Simulation summary

With optB88-vdW, we obtain for monteponite (cadmium oxide) a shear modulus (Hill average) of 47.54 GPa, a Young's modulus (Hill average) of 127.1 GPa, an elastic constant C11 of 195.2 GPa, an elastic constant C12 of 97.69 GPa, an elastic constant C44 of 46.75 GPa and a Poisson's ratio (Hill average) of 0.337. With DFT (r2SCAN), we obtain for Pb2HfTiO6 [Fm-3m] (remark: doubtful) a mean electron mass of 0.85 m_e. Calculations on GaAlP2 [P3m1] with DFT (r2SCAN) yield a lowest optical phonon at the zone centre (negative if imaginary) of 77.42 cm⁻¹. With PBEsol+SOC, we obtain for a nanosheet of HfSnSSe3 a work function of 5.84 eV. Calculations on WSiC2 [Pm] (+1.5% uniaxial strain along [010]) with DFT-PBE yield a lattice constant a of 5.671 Å, a lattice constant b of 3.193 Å, a lattice constant c of 13.12 Å, a density of 8.249 g/cm³, a mean distance to the nearest neighbour of 1.919 Å and a shortest distance from Si to its first shell of neighbours of 1.843 Å. With DFT-PBE, we obtain for a nanosheet of Bi2Te2S (+2% in-plane biaxial strain) a mean distance to the nearest neighbour of 3.059 Å, a height between the outermost atoms of 6.942 Å, a shortest distance from S to its first shell of neighbours of 3.051 Å and a longest distance from S to its first shell of neighbours of 3.051 Å. With WC, we obtain for Ti6BSi2 [P-62m] a density of states within about 0.2 eV of the Fermi level of 0.660 states/eV per atom. Calculations on GeS2 [P42/nmc] with PBE+D3(BJ) yield a bulk modulus of 34 GPa. Experiment gives GeS2 (amorphous) a bulk modulus of 13.5 GPa. Calculations on NaScO2 [I41/amd] (P = 4.5 GPa) with DFT-PBEsol yield a lowest optical phonon at the zone centre (negative if imaginary) of 143.7 cm⁻¹, a mean electronic relative permittivity of 4.235, a long-wavelength refractive index (mean over directions) of 2.058 and a birefringence (extraordinary less ordinary index) of 0.006. Calculations on Ge3Si [P-4m2] (-0.75% [100] uniaxial strain) with DFT-PBE yield a volume of 22.9 Å³/atom. Calculations on Ba3GeSe4 [Pm-3m] with revPBE yield an energy of formation of -1.42 eV/atom. Calculations on Hf3Ge2 [P63/mmc] with AM05 yield a density of states within about 0.2 eV of the Fermi level of 0.696 states/eV per atom.